Calculated properties

Al4NP2As in Pmm2, no. 25 | GW (G0W0@r2SCAN) | calculated largest energy gap near the Fermi level: 1.663 eV | calculated E_LUMO − E_HOMO: 1.663 eV